Relaxed structures from a DFT study of interstitial Cu at the Al core of the 30° Shockley partial in AlAs (F-43m)

They can include metastable forms and reference structures, such as a clean host or a free molecule. Learned potentials proposed many of the starting structures, and made any amorphous part.

The defect in the perfect supercell (Al288As288Cu, charge +1), relaxed in r2SCAN:
577
Lattice="20.8685 -19.675 0 20.8685 19.675 0 0 0 16.0646" pbc="T T T"
As 20.872 -17.212 0.003
Al 23.193 -16.393 0.004
As 16.234 -13.935 0.003
As 23.19 -13.936 0.003
Al 18.553 -13.115 0.003
Al 25.509 -13.117 0.003
As 11.596 -10.658 0.003
As 18.552 -10.657 0.003
As 25.508 -10.658 0.003
Al 13.915 -9.838 0.003
Al 20.871 -9.838 0.003
Al 27.826 -9.839 0.003
As 13.915 -7.379 0.003
As 20.871 -7.379 0.003
As 27.825 -7.38 0.003
Al 9.28 -6.559 0.003
Al 16.234 -6.56 0.003
Al 23.189 -6.559 0.003
Al 30.14 -6.559 0.004
As 9.279 -4.1 0.003
As 16.234 -4.101 0.003
As 23.189 -4.1 0.003
As 30.141 -4.1 0.003
As 37.085 -4.088 0.032
Al 4.653 -3.277 0.005
Al 11.598 -3.281 0.003
Al 18.552 -3.281 0.003
Al 25.506 -3.28 0.003
Al 32.452 -3.273 0.004
As 4.642 -0.82 0.003
As 11.597 -0.821 0.003
As 18.552 -0.822 0.003
As 25.507 -0.821 0.003
As 32.46 -0.818 0.003
As 39.421 -0.806 0.002
Al 0.009 0.008 0.009
Al 6.963 0 0.003
Al 13.916 -0.003 0.003
Al 20.87 -0.003 0.003
Al 27.823 0.001 0.003
Al 34.772 0.008 0.004
As 6.959 2.459 0.003
As 13.915 2.457 0.003
As 20.871 2.457 0.003
As 27.826 2.459 0.003
As 34.782 2.463 0.003
Al 9.279 3.277 0.003
Al 16.233 3.273 0.003
Al 23.189 3.276 0.003
Al 30.143 3.28 0.003
Al 37.1 3.284 0.004
As 9.277 5.737 0.003
As 16.233 5.735 0.004
As 23.19 5.736 0.003
As 30.145 5.738 0.003
Al 18.553 6.544 0.005
Al 11.595 6.553 0.004
Al 25.509 6.555 0.003
Al 32.464 6.559 0.003
As 11.593 9.014 0.003
As 18.558 9.011 0.012
As 25.51 9.015 0.003
Al 13.909 9.827 0.009
Al 20.88 9.828 0.003
Al 27.83 9.836 0.003
As 13.901 12.291 0.002
As 20.877 12.292 0.013
As 27.829 12.295 0.003
Al 16.212 13.088 0.034
Al 23.201 13.11 0.003
As 23.197 15.571 0.012
Al 18.571 16.424 0.034
Al 19.713 -16.392 2.012
As 19.712 -13.935 2.011
As 26.668 -13.937 2.011
Al 15.074 -13.115 2.011
Al 22.031 -13.115 2.011
As 15.074 -10.657 2.011
As 22.03 -10.657 2.011
As 28.985 -10.659 2.011
Al 10.438 -9.838 2.011
Al 17.393 -9.837 2.011
Al 24.349 -9.838 2.011
As 10.437 -7.379 2.011
As 17.393 -7.379 2.011
As 24.348 -7.379 2.011
As 31.301 -7.381 2.011
Al 12.757 -6.559 2.011
Al 19.711 -6.559 2.011
Al 26.665 -6.559 2.011
Al 33.616 -6.565 2.018
As 5.802 -4.101 2.013
As 12.756 -4.1 2.011
As 19.711 -4.1 2.011
As 26.666 -4.1 2.011
As 33.612 -4.104 2.01
Al 8.123 -3.28 2.011
Al 15.075 -3.281 2.011
Al 22.029 -3.281 2.011
Al 28.981 -3.278 2.011
As 1.165 -0.817 2.013
As 8.119 -0.821 2.011
As 15.074 -0.822 2.011
As 22.03 -0.821 2.011
As 28.984 -0.82 2.011
As 35.943 -0.809 2.01
Al 3.487 0.003 2.012
Al 10.439 -0.002 2.011
Al 17.393 -0.004 2.011
Al 24.347 -0.002 2.011
Al 31.299 0.003 2.013
Al 38.264 0.009 2.018
As 3.482 2.46 2.011
As 10.437 2.457 2.011
As 17.393 2.457 2.011
As 24.349 2.458 2.011
As 31.304 2.46 2.011
As 38.262 2.463 2.011
Al 5.802 3.279 2.011
Al 12.755 3.275 2.011
Al 19.712 3.273 2.011
Al 26.666 3.278 2.011
Al 33.62 3.282 2.011
As 12.754 5.735 2.011
As 19.713 5.735 2.013
As 26.668 5.737 2.011
As 33.624 5.739 2.011
Al 15.072 6.55 2.012
Al 8.118 6.556 2.011
Al 22.032 6.553 2.011
Al 28.986 6.558 2.011
As 15.072 9.013 2.013
As 22.032 9.015 2.012
As 28.987 9.017 2.011
Al 10.433 9.833 2.012
Al 17.388 9.827 2.017
Al 24.353 9.834 2.011
As 17.399 12.291 2.019
As 24.352 12.294 2.012
Al 19.717 13.112 2.018
Al 26.673 13.115 2.011
As 19.718 15.571 2.019
Al 22.038 16.402 2.017
Al 35.905 -3.253 2.071
As 20.872 -17.213 4.019
Al 23.192 -16.393 4.019
As 16.234 -13.935 4.019
As 23.19 -13.936 4.019
Al 18.553 -13.115 4.019
Al 25.509 -13.117 4.019
As 11.596 -10.658 4.019
As 18.552 -10.657 4.019
As 25.508 -10.658 4.019
Al 13.915 -9.837 4.019
Al 20.871 -9.837 4.019
Al 27.825 -9.839 4.019
As 13.915 -7.379 4.019
As 20.871 -7.379 4.019
As 27.825 -7.38 4.019
Al 9.28 -6.559 4.019
Al 16.234 -6.559 4.019
Al 23.189 -6.559 4.019
Al 30.141 -6.56 4.02
As 9.279 -4.1 4.019
As 16.234 -4.101 4.019
As 23.189 -4.1 4.019
As 30.142 -4.101 4.019
As 37.108 -4.104 4.026
Al 4.645 -3.278 4.02
Al 11.598 -3.281 4.019
Al 18.552 -3.281 4.019
Al 25.506 -3.28 4.019
Al 32.454 -3.276 4.024
As 4.642 -0.82 4.019
As 11.597 -0.821 4.019
As 18.552 -0.822 4.019
As 25.507 -0.821 4.019
As 32.462 -0.819 4.019
As 39.423 -0.817 4.021
Al 0.007 0.006 4.021
Al 6.962 0 4.019
Al 13.916 -0.003 4.019
Al 20.87 -0.003 4.019
Al 27.824 0 4.019
Al 34.776 0.007 4.024
As 6.959 2.459 4.019
As 13.915 2.457 4.019
As 20.871 2.457 4.019
As 27.826 2.459 4.019
As 34.783 2.462 4.019
Al 9.278 3.277 4.019
Al 16.233 3.274 4.019
Al 23.189 3.276 4.019
Al 30.143 3.28 4.019
Al 37.101 3.283 4.02
As 9.277 5.737 4.019
As 16.233 5.735 4.019
As 23.19 5.737 4.019
As 30.145 5.738 4.019
Al 11.595 6.554 4.019
Al 18.551 6.551 4.02
Al 25.509 6.556 4.019
Al 32.464 6.559 4.019
As 11.594 9.014 4.019
As 18.553 9.014 4.02
As 25.509 9.016 4.019
Al 13.91 9.83 4.021
Al 20.872 9.832 4.02
Al 27.829 9.836 4.019
As 13.912 12.292 4.021
As 20.874 12.294 4.021
As 27.828 12.295 4.019
Al 16.227 13.109 4.024
Al 23.194 13.116 4.02
As 23.193 15.575 4.02
Al 18.556 16.403 4.024
Al 19.713 -16.392 6.027
As 19.712 -13.935 6.027
As 26.668 -13.937 6.027
Al 15.074 -13.115 6.027
Al 22.031 -13.115 6.027
As 15.074 -10.657 6.027
As 22.03 -10.658 6.027
As 28.985 -10.659 6.027
Al 10.438 -9.838 6.027
Al 17.393 -9.837 6.027
Al 24.348 -9.838 6.027
As 10.437 -7.379 6.027
As 17.393 -7.379 6.027
As 24.348 -7.379 6.027
As 31.302 -7.381 6.027
Al 12.757 -6.559 6.027
Al 19.711 -6.559 6.027
Al 26.665 -6.559 6.027
Al 33.617 -6.561 6.027
As 5.801 -4.1 6.027
As 12.756 -4.1 6.027
As 19.711 -4.1 6.027
As 26.666 -4.1 6.027
As 33.621 -4.101 6.027
Al 8.121 -3.28 6.027
Al 15.075 -3.281 6.027
Al 22.029 -3.281 6.027
Al 28.981 -3.278 6.027
Al 35.934 -3.274 6.028
As 1.165 -0.819 6.027
As 8.119 -0.821 6.027
As 15.074 -0.822 6.027
As 22.03 -0.821 6.027
As 28.984 -0.82 6.027
As 35.943 -0.818 6.027
Al 3.485 0.003 6.027
Al 10.439 -0.002 6.027
Al 17.393 -0.004 6.027
Al 24.347 -0.001 6.027
Al 31.3 0.003 6.027
Al 38.26 0.006 6.027
As 3.482 2.46 6.027
As 10.437 2.457 6.027
As 17.393 2.457 6.027
As 24.349 2.458 6.027
As 31.304 2.46 6.027
As 38.262 2.462 6.027
Al 5.802 3.279 6.027
Al 12.755 3.275 6.027
Al 19.711 3.275 6.027
Al 26.666 3.278 6.027
Al 33.62 3.282 6.027
As 12.755 5.735 6.027
As 19.712 5.736 6.027
As 26.668 5.738 6.027
As 33.624 5.739 6.027
Al 8.118 6.556 6.027
Al 15.072 6.552 6.027
Al 22.031 6.554 6.027
Al 28.986 6.558 6.027
As 15.073 9.013 6.027
As 22.031 9.015 6.027
As 28.987 9.017 6.027
Al 10.433 9.834 6.027
Al 17.391 9.831 6.027
Al 24.351 9.835 6.027
As 17.394 12.293 6.026
As 24.351 12.295 6.027
Al 19.712 13.115 6.026
Al 26.671 13.116 6.027
As 19.715 15.575 6.026
Al 22.035 16.399 6.027
As 20.872 -17.213 8.034
Al 23.192 -16.393 8.034
As 16.234 -13.935 8.035
As 23.19 -13.936 8.035
Al 18.553 -13.115 8.035
Al 25.509 -13.117 8.035
As 11.596 -10.657 8.035
As 18.552 -10.657 8.035
As 25.508 -10.658 8.035
Al 13.915 -9.837 8.035
Al 20.871 -9.837 8.035
Al 27.825 -9.839 8.035
As 13.915 -7.379 8.035
As 20.871 -7.379 8.035
As 27.825 -7.38 8.035
Al 9.28 -6.559 8.035
Al 16.234 -6.559 8.035
Al 23.189 -6.559 8.035
Al 30.14 -6.56 8.034
As 9.279 -4.1 8.035
As 16.234 -4.101 8.035
As 23.189 -4.1 8.035
As 30.142 -4.101 8.035
As 37.109 -4.104 8.029
Al 4.645 -3.278 8.034
Al 11.598 -3.281 8.035
Al 18.552 -3.281 8.035
Al 25.506 -3.28 8.035
Al 32.454 -3.276 8.03
As 4.642 -0.82 8.034
As 11.597 -0.821 8.035
As 18.552 -0.822 8.035
As 25.507 -0.821 8.035
As 32.462 -0.819 8.035
As 39.423 -0.817 8.033
Al 0.007 0.006 8.032
Al 6.962 0 8.035
Al 13.916 -0.003 8.035
Al 20.87 -0.003 8.035
Al 27.823 0 8.035
Al 34.776 0.007 8.03
As 6.959 2.459 8.035
As 13.915 2.457 8.035
As 20.871 2.457 8.035
As 27.826 2.459 8.035
As 34.783 2.463 8.035
Al 9.278 3.277 8.035
Al 16.233 3.274 8.035
Al 23.189 3.276 8.035
Al 30.143 3.28 8.035
Al 37.101 3.284 8.034
As 9.277 5.737 8.035
As 16.233 5.735 8.034
As 23.19 5.736 8.034
As 30.145 5.738 8.035
Al 11.595 6.554 8.034
Al 18.551 6.551 8.034
Al 25.509 6.556 8.035
Al 32.464 6.559 8.035
As 11.594 9.014 8.034
As 18.553 9.014 8.033
As 25.509 9.016 8.034
Al 13.91 9.83 8.032
Al 20.872 9.832 8.034
Al 27.829 9.836 8.035
As 13.912 12.292 8.033
As 20.874 12.293 8.031
As 27.828 12.296 8.034
Al 16.227 13.109 8.029
Al 23.195 13.116 8.034
As 23.193 15.575 8.033
Al 18.557 16.403 8.029
Al 19.713 -16.391 10.041
As 19.712 -13.935 10.043
As 26.668 -13.937 10.043
Al 15.073 -13.115 10.043
Al 22.031 -13.115 10.043
As 15.074 -10.657 10.043
As 22.03 -10.658 10.043
As 28.985 -10.659 10.043
Al 10.438 -9.838 10.043
Al 17.393 -9.837 10.043
Al 24.349 -9.838 10.043
As 10.438 -7.379 10.043
As 17.393 -7.379 10.043
As 24.348 -7.379 10.043
As 31.301 -7.381 10.042
Al 12.757 -6.559 10.043
Al 19.711 -6.559 10.043
Al 26.665 -6.559 10.043
Al 33.615 -6.566 10.036
As 5.802 -4.1 10.041
As 12.756 -4.1 10.043
As 19.711 -4.1 10.043
As 26.665 -4.1 10.043
As 33.612 -4.104 10.044
Al 8.123 -3.28 10.043
Al 15.075 -3.281 10.043
Al 22.029 -3.281 10.043
Al 28.981 -3.278 10.042
Al 35.904 -3.253 9.983
As 1.165 -0.817 10.04
As 8.119 -0.821 10.043
As 15.074 -0.822 10.043
As 22.03 -0.821 10.043
As 28.984 -0.82 10.043
As 35.943 -0.809 10.044
Al 3.487 0.003 10.042
Al 10.439 -0.002 10.043
Al 17.393 -0.004 10.043
Al 24.347 -0.002 10.043
Al 31.299 0.003 10.041
Al 38.264 0.009 10.036
As 3.482 2.46 10.043
As 10.437 2.457 10.043
As 17.393 2.457 10.043
As 24.349 2.458 10.043
As 31.303 2.46 10.043
As 38.262 2.463 10.042
Al 5.802 3.279 10.043
Al 12.756 3.275 10.043
Al 19.711 3.273 10.043
Al 26.666 3.278 10.043
Al 33.62 3.283 10.042
As 12.754 5.735 10.043
As 19.713 5.735 10.041
As 26.668 5.737 10.043
As 33.623 5.74 10.043
Al 15.072 6.55 10.042
Al 8.118 6.556 10.043
Al 22.032 6.553 10.043
Al 28.986 6.558 10.043
As 15.072 9.013 10.04
As 22.032 9.014 10.041
As 28.987 9.017 10.043
Al 10.433 9.833 10.041
Al 17.388 9.827 10.036
Al 24.353 9.834 10.042
As 17.4 12.291 10.033
As 24.352 12.295 10.041
Al 19.718 13.111 10.034
Al 26.673 13.115 10.043
As 19.719 15.57 10.033
Al 22.038 16.402 10.036
Al 23.193 -16.393 12.05
Al 30.14 -6.559 12.05
As 37.086 -4.089 12.025
Al 4.652 -3.277 12.049
Al 0.009 0.008 12.044
Al 37.1 3.284 12.05
Al 18.553 6.545 12.049
Al 11.595 6.553 12.05
As 18.558 9.012 12.042
Al 13.909 9.827 12.044
As 20.878 12.291 12.04
Al 16.213 13.087 12.018
As 23.195 15.571 12.042
Al 18.572 16.424 12.018
As 20.872 -17.212 12.051
As 16.233 -13.935 12.051
As 23.19 -13.936 12.051
Al 18.553 -13.115 12.051
Al 25.509 -13.117 12.051
As 11.596 -10.657 12.051
As 18.552 -10.657 12.051
As 25.508 -10.658 12.051
Al 13.915 -9.838 12.051
Al 20.871 -9.838 12.051
Al 27.825 -9.839 12.051
As 13.915 -7.379 12.051
As 20.871 -7.379 12.051
As 27.825 -7.38 12.051
Al 9.28 -6.559 12.051
Al 16.234 -6.559 12.051
Al 23.189 -6.559 12.051
As 9.279 -4.1 12.051
As 16.234 -4.101 12.051
As 23.189 -4.1 12.051
As 30.141 -4.1 12.051
Al 11.598 -3.281 12.051
Al 18.552 -3.281 12.051
Al 25.505 -3.28 12.051
Al 32.452 -3.273 12.051
As 4.642 -0.82 12.05
As 11.597 -0.821 12.051
As 18.552 -0.822 12.051
As 25.507 -0.821 12.051
As 32.46 -0.818 12.051
As 39.421 -0.806 12.052
Al 6.963 0 12.051
Al 13.916 -0.003 12.051
Al 20.87 -0.003 12.051
Al 27.823 0.001 12.051
Al 34.772 0.009 12.051
As 6.959 2.459 12.051
As 13.915 2.457 12.051
As 20.871 2.457 12.051
As 27.826 2.459 12.051
As 34.782 2.463 12.051
Al 9.279 3.277 12.051
Al 16.233 3.273 12.051
Al 23.189 3.276 12.051
Al 30.143 3.281 12.051
As 9.276 5.737 12.051
As 16.233 5.735 12.05
As 23.191 5.736 12.051
As 30.145 5.739 12.051
Al 25.509 6.555 12.051
Al 32.464 6.559 12.051
As 11.593 9.014 12.051
As 25.51 9.015 12.05
Al 20.88 9.827 12.051
Al 27.83 9.836 12.051
As 13.901 12.291 12.052
As 27.829 12.295 12.051
Al 23.201 13.11 12.051
Al 19.714 -16.391 14.059
As 19.712 -13.935 14.059
As 26.668 -13.937 14.059
Al 15.074 -13.115 14.059
Al 22.031 -13.115 14.059
As 15.074 -10.657 14.059
As 22.03 -10.658 14.059
As 28.985 -10.659 14.059
Al 10.438 -9.838 14.059
Al 17.393 -9.837 14.059
Al 24.348 -9.838 14.059
As 10.438 -7.379 14.059
As 17.393 -7.379 14.059
As 24.348 -7.379 14.059
As 31.299 -7.381 14.059
Al 12.757 -6.559 14.059
Al 19.711 -6.559 14.059
Al 26.665 -6.559 14.059
Al 33.611 -6.564 14.059
As 5.802 -4.1 14.059
As 12.756 -4.1 14.059
As 19.711 -4.1 14.059
As 26.665 -4.1 14.059
As 33.611 -4.105 14.059
Al 8.123 -3.28 14.059
Al 15.075 -3.281 14.059
Al 22.029 -3.281 14.059
Al 28.98 -3.278 14.059
Al 35.902 -3.252 14.06
As 1.162 -0.809 14.059
As 8.119 -0.821 14.059
As 15.074 -0.822 14.059
As 22.03 -0.821 14.059
As 28.983 -0.82 14.059
As 35.943 -0.806 14.059
Al 3.491 0.006 14.059
Al 10.439 -0.002 14.059
Al 17.393 -0.004 14.059
Al 24.347 -0.002 14.059
Al 31.297 0.004 14.059
Al 38.261 0.013 14.059
As 3.482 2.462 14.059
As 10.437 2.457 14.059
As 17.393 2.457 14.059
As 24.349 2.458 14.059
As 31.303 2.461 14.059
As 38.261 2.466 14.059
Al 5.803 3.28 14.059
Al 12.755 3.274 14.059
Al 19.712 3.273 14.059
Al 26.666 3.278 14.059
Al 33.62 3.283 14.059
As 12.753 5.735 14.059
As 19.712 5.735 14.059
As 26.668 5.737 14.059
As 33.623 5.74 14.059
Al 15.072 6.545 14.059
Al 8.118 6.556 14.059
Al 22.032 6.551 14.059
Al 28.986 6.558 14.059
As 15.063 9.012 14.059
As 22.034 9.014 14.059
As 28.987 9.017 14.059
Al 10.433 9.833 14.059
Al 17.393 9.758 14.06
Al 24.355 9.832 14.059
As 17.393 12.259 14.059
As 24.353 12.293 14.059
Al 19.75 13.089 14.058
Al 26.675 13.115 14.059
Cu 17.394 14.753 14.06
As 19.746 15.587 14.059
Al 22.104 16.421 14.06
